First-principles data

Q: What does HSE06 hybrid DFT give for trigonal HgZn3STe3 in P3m1 (biaxial ε∥ = +1.6%, (10-10) plane)?
A: The theoretical electronic band gap is 0.40 eV.

Q: What does HSE12s give for YBi3O4Se2 in Amm2 (+0.5% biaxial strain in the (001) plane)?
A: The theoretical electronic band gap is 2.08 eV.